Calculated properties

calcium-doped HfO2, monoclinic P21/c polymorph, 3.12% cation-site substitution, 1.56% of O sites vacant as compensation, cell and ions relaxed to zero stress, single Hf31CaO63 SQS cell by DFT (r2SCAN) (remark: not checked against measurements) => smallest pseudocubic lattice constant 5.126 Å, pseudocubic lattice parameter bpc, with apc ≤ bpc ≤ cpc 5.186 Å, longest pseudocubic axis 5.304 Å
Y-doped tetragonal (P42/nmc) Hf0.5Zr0.5O2 with Y on 6.25% of cation sites and compensating vacancies on 1.56% of O sites, cell and ions relaxed to zero stress, single Hf15Zr15Y2O63 SQS cell by DFT (LDA) => smallest pseudocubic lattice constant 5.032 Å, pseudocubic lattice parameter bpc, with apc ≤ bpc ≤ cpc 5.043 Å, longest pseudocubic axis 5.088 Å
antipolar orthorhombic HfO2 (Pbca) with 12.5 cat.% La, 6.25 cat.% Ge and charge-compensating oxygen vacancies (3.12% of O sites), cell and ions relaxed to zero stress, single Hf26La4Ge2O62 SQS cell by DFT-PBEsol (remark: not checked against measurements) => smallest pseudocubic lattice constant 5.067 Å, pseudocubic lattice parameter bpc, with apc ≤ bpc ≤ cpc 5.123 Å, longest pseudocubic axis 5.256 Å
Gd-doped tetragonal (P42/nmc) Hf0.5Zr0.5O2 with Gd on 6.25% of cation sites and compensating vacancies on 1.56% of O sites, -2% biaxial strain relative to the polar phase's (111) plane, lowest-energy orientation for this phase, one Hf15Zr15Gd2O63 SQS cell by DFT (LDA) (remark: not checked against measurements; the tetragonal cell is distorted, and is tetragonal only on average) => smallest pseudocubic lattice constant 5.039 Å, pseudocubic lattice parameter bpc, with apc ≤ bpc ≤ cpc 5.064 Å, longest pseudocubic axis 5.128 Å
La-doped tetragonal (P42/nmc) ZrO2 with La on 18.8% of cation sites and compensating vacancies on 4.69% of O sites, cell and ions relaxed to zero stress, single Zr26La6O61 SQS cell by r2SCAN+rVV10 (remark: not checked against measurements; the tetragonal cell is distorted, and is tetragonal only on average; nearer to cubic than to tetragonal) => smallest pseudocubic lattice constant 5.199 Å, pseudocubic lattice parameter bpc, with apc ≤ bpc ≤ cpc 5.209 Å, longest pseudocubic axis 5.232 Å
La,Gd-codoped t-HfO2 (P42/nmc) with 6.25% La and 6.25% Gd on the cation sublattice and 3.12% of O sites vacant for charge compensation, cell and ions relaxed to zero stress, single Hf28La2Gd2O62 SQS cell by hybrid DFT (HSE06) (remark: not checked against measurements; the tetragonal cell is distorted, and is tetragonal only on average) => smallest pseudocubic lattice constant 5.125 Å, pseudocubic lattice parameter bpc, with apc ≤ bpc ≤ cpc 5.128 Å, longest pseudocubic axis 5.198 Å
Al,Sc-codoped t-ZrO2 (P42/nmc) with 6.25% Al and 6.25% Sc on the cation sublattice and 3.12% of O sites vacant for charge compensation, cell and ions relaxed to zero stress, single Zr28Al2Sc2O62 SQS cell by DFT (LDA) (remark: not checked against measurements; the tetragonal cell is distorted, and is tetragonal only on average) => smallest pseudocubic lattice constant 5.027 Å, pseudocubic lattice parameter bpc, with apc ≤ bpc ≤ cpc 5.034 Å, longest pseudocubic axis 5.089 Å
Ge-doped t-Hf0.5Zr0.5O2 (P42/nmc) with 3.12% cation substitution and 3.12% of O sites vacant, the vacancies left uncompensated, cell and ions relaxed to zero stress, single Zr16Hf15GeO62 SQS cell by DFT (LDA) (remark: not checked against measurements) => smallest pseudocubic lattice constant 5.018 Å, pseudocubic lattice parameter bpc, with apc ≤ bpc ≤ cpc 5.021 Å, longest pseudocubic axis 5.099 Å
gadolinium-doped Hf0.5Zr0.5O2, monoclinic P21/c polymorph, 12.5% cation-site substitution, 3.12% of O sites vacant as compensation, +2% biaxial strain relative to the polar phase's (111) plane, lowest-energy orientation for this phase, one Hf14Zr14Gd4O62 SQS cell by DFT (r2SCAN) (remark: not checked against measurements) => smallest pseudocubic lattice constant 5.041 Å, pseudocubic lattice parameter bpc, with apc ≤ bpc ≤ cpc 5.183 Å, longest pseudocubic axis 5.355 Å
monoclinic (P21/c) Hf0.25Zr0.75O2 with Ba on 6.25% of the cation sites and compensating vacancies on 3.12% of the O sites, stress-free, one quasi-random Zr23Hf7Ba2O62 cell by DFT (LDA) (remark: not checked against measurements) => smallest pseudocubic lattice constant 5.058 Å, pseudocubic lattice parameter bpc, with apc ≤ bpc ≤ cpc 5.231 Å, longest pseudocubic axis 5.238 Å
monoclinic (P21/c) Hf0.5Zr0.5O2 with Si on 3.12% of the cation sites, stress-free, one quasi-random Zr16Hf15SiO64 cell by DFT (r2SCAN) (remark: not checked against measurements) => smallest pseudocubic lattice constant 5.125 Å, pseudocubic lattice parameter bpc, with apc ≤ bpc ≤ cpc 5.170 Å, longest pseudocubic axis 5.339 Å
monoclinic (P21/c) HfO2 with Y on 12.5% of the cation sites, Si on 6.25% of the cation sites and compensating vacancies on 3.12% of the O sites, stress-free, one quasi-random Hf26Y4Si2O62 cell by DFT (r2SCAN) (remark: not checked against measurements) => smallest pseudocubic lattice constant 5.190 Å, pseudocubic lattice parameter bpc, with apc ≤ bpc ≤ cpc 5.210 Å, longest pseudocubic axis 5.300 Å
antipolar orthorhombic (Pbca) Hf0.5Zr0.5O2 with Ti on 6.25% of the cation sites, clamped to the polar phase's (111) plane at -2% biaxial strain, in its own lowest orientation, one quasi-random Hf15Zr15Ti2O64 cell by DFT (LDA) (remark: not checked against measurements) => smallest pseudocubic lattice constant 4.919 Å, pseudocubic lattice parameter bpc, with apc ≤ bpc ≤ cpc 4.967 Å, longest pseudocubic axis 5.140 Å
tetragonal (P42/nmc) HfO2 with La on 12.5% of the cation sites and compensating vacancies on 3.12% of the O sites, with the dopants clustered on neighbouring sites, fully relaxed Hf28La4O62 supercell by DFT-PBEsol (remark: not checked against measurements; the tetragonal cell is distorted, and is tetragonal only on average) => smallest pseudocubic lattice constant 5.128 Å, pseudocubic lattice parameter bpc, with apc ≤ bpc ≤ cpc 5.149 Å, longest pseudocubic axis 5.206 Å
Y,Ge-codoped t-ZrO2 (P42/nmc) with 12.5% Y and 6.25% Ge on the cation sublattice and 3.12% of O sites vacant for charge compensation, cell and ions relaxed to zero stress, single Zr26Y4Ge2O62 SQS cell by DFT-PBEsol (remark: not checked against measurements) => smallest pseudocubic lattice constant 5.092 Å, pseudocubic lattice parameter bpc, with apc ≤ bpc ≤ cpc 5.118 Å, longest pseudocubic axis 5.139 Å
antipolar orthorhombic (Pbca) ZrO2 doped with 3.12 cat.% Ca, charge-compensated by oxygen vacancies on 1.56% of the O sites, -1% biaxial strain relative to the polar phase's (111) plane, lowest-energy orientation for this phase, one Zr31CaO63 SQS cell by r2SCAN+rVV10 (remark: not checked against measurements) => smallest pseudocubic lattice constant 5.029 Å, pseudocubic lattice parameter bpc, with apc ≤ bpc ≤ cpc 5.088 Å, longest pseudocubic axis 5.250 Å
t-phase HfO2 (space group P42/nmc) with 6.25 cation% Y and 6.25 cation% Ta, -2% biaxial strain relative to the polar phase's (001) plane, lowest-energy orientation for this phase, one Hf28Y2Ta2O64 SQS cell by DFT (LDA) (remark: not checked against measurements; the tetragonal cell is distorted, and is tetragonal only on average) => smallest pseudocubic lattice constant 4.889 Å, pseudocubic lattice parameter bpc, with apc ≤ bpc ≤ cpc 5.085 Å, longest pseudocubic axis 5.182 Å
Ti-substituted HfO2 (monoclinic, P21/c) with a Ti cation fraction of 9.38%, cell and ions relaxed to zero stress, single Hf29Ti3O64 SQS cell by hybrid DFT (HSE06) (remark: not checked against measurements) => smallest pseudocubic lattice constant 5.099 Å, pseudocubic lattice parameter bpc, with apc ≤ bpc ≤ cpc 5.146 Å, longest pseudocubic axis 5.292 Å
tetragonal (P42/nmc) Hf0.5Zr0.5O2 with Y on 6.25% of the cation sites and compensating vacancies on 1.56% of the O sites, clamped to the polar phase's (111) plane at +2% biaxial strain, in its own lowest orientation, one quasi-random Hf15Zr15Y2O63 cell by DFT (LDA) (remark: not checked against measurements; the tetragonal cell is distorted, and is tetragonal only on average) => smallest pseudocubic lattice constant 5.074 Å, pseudocubic lattice parameter bpc, with apc ≤ bpc ≤ cpc 5.081 Å, longest pseudocubic axis 5.147 Å
Sr-doped tetragonal (P42/nmc) Hf0.5Zr0.5O2 with Sr on 3.12% of cation sites and compensating vacancies on 1.56% of O sites, +2% biaxial strain relative to the polar phase's (111) plane, lowest-energy orientation for this phase, one Zr16Hf15SrO63 SQS cell by DFT (LDA) (remark: not checked against measurements; the tetragonal cell is distorted, and is tetragonal only on average) => smallest pseudocubic lattice constant 5.063 Å, pseudocubic lattice parameter bpc, with apc ≤ bpc ≤ cpc 5.069 Å, longest pseudocubic axis 5.155 Å
t-phase ZrO2 (space group P42/nmc) with 6.25 cation% Al and 3.12 cation% W, cell and ions relaxed to zero stress, single Zr29Al2WO64 SQS cell by DFT-PBEsol (remark: not checked against measurements; the tetragonal cell is distorted, and is tetragonal only on average) => smallest pseudocubic lattice constant 5.054 Å, pseudocubic lattice parameter bpc, with apc ≤ bpc ≤ cpc 5.060 Å, longest pseudocubic axis 5.226 Å
Mg-doped tetragonal (P42/nmc) ZrO2 with Mg on 3.12% of cation sites and compensating vacancies on 1.56% of O sites, -3% biaxial strain relative to the polar phase's (001) plane, lowest-energy orientation for this phase, one Zr31MgO63 SQS cell by DFT-PBEsol (remark: not checked against measurements) => smallest pseudocubic lattice constant 4.897 Å, pseudocubic lattice parameter bpc, with apc ≤ bpc ≤ cpc 5.090 Å, longest pseudocubic axis 5.205 Å
antipolar orthorhombic (Pbca) ZrO2 doped with 6.25 cat.% Sc, charge-compensated by oxygen vacancies on 1.56% of the O sites, -2% biaxial strain relative to the polar phase's (001) plane, lowest-energy orientation for this phase, one Zr30Sc2O63 SQS cell by DFT (LDA) (remark: not checked against measurements) => smallest pseudocubic lattice constant 4.915 Å, pseudocubic lattice parameter bpc, with apc ≤ bpc ≤ cpc 5.097 Å, longest pseudocubic axis 5.213 Å
antipolar Pbca-Hf0.5Zr0.5O2 with 18.8% of the host cations replaced by germanium, cell and ions relaxed to zero stress, single Hf13Zr13Ge6O64 SQS cell by r2SCAN+rVV10 (remark: not checked against measurements) => smallest pseudocubic lattice constant 4.991 Å, pseudocubic lattice parameter bpc, with apc ≤ bpc ≤ cpc 5.051 Å, longest pseudocubic axis 5.158 Å